Formula; Space group; Case; Functional; Remark; Theoretical band gap [eV]
RbKAuAs; P21/m, #11; -0.75% biaxial strain in the (010) plane; SG4; -; 0.91
ordered Hf0.5Zr0.5Se5; Amm2, #38; -; rVV10; -; 0.00
ordered Ge0.5Si2.5C; P3m1, #156; -; DFT-HSE06; -; 0.00
GaAl2P3; Imm2, #44; at 2 GPa; DFT (LDA); -; 1.40
LaGa2Al2; I4/mmm, #139; -; vdW-DF3-opt2; -; 0.00
LaLuY2O6; Pm, #6; -0.5% uniaxial strain along [100]; r²SCAN+rVV10+SOC; -; 4.35
Ag2AuTlTiTe4; P-42m, #111; -; HSE12; -; 1.85
Ba2HgIn; Fm-3m, #225; -; DFT-PBEsol; -; 0.00
ZrNbRu2; P4/mmm, #123; -; SCAN+rVV10; -; 0.00
AlSiCN; P3m1, #156; at 2 GPa; GW (G0W0@r²SCAN); -; 4.74
CdBeSSe; P3m1, #156; -; DFT-HSE06; -; 1.83
Na3TlI4; Cmmm; -; DD-r²SCANH; -; 4.97
NaHS; C2, #5; -; DFT-HSE06; -; 4.28
ZrSn3Te8; P2/m, #10; -; DFT-HSE06; -; 0.00
Bi2VSbO8; I-4, #82; at 20 GPa; DFT-r2SCAN; -; 2.15
NiAl2; Cmcm, #63; -; BEEF-vdW; -; 0.00
CsKCaBrI3; Imm2, #44; -; DFT-PBEsol; -; 3.74
LaYO3; P21/m, #11; -; DFT-HSE06; -; 4.31
ordered HgS0.4Te0.6; R3m, #160; -; DFT-HSE06; -; 0.00
SiSn; P-6m2; +1.6% biaxial strain in the (0001) plane, other dimensions held; rSCAN; -; 0.17
K2Mg2AsP; P21/m, #11; 2 + 2 superlattice; evGW0@PBEsol; -; 2.32
Fe2SnPb; Imm2, #44; -; DFT-PBEsol; -; 0.00
Ag2FeSnS4; Fmm2, #42; -; optB86b-vdW; doubtful: so small a gap may close between the k-points; 0.05
Ta2WMoC4; Pmm2, #25; -; DFT-HSE06; -; 0.00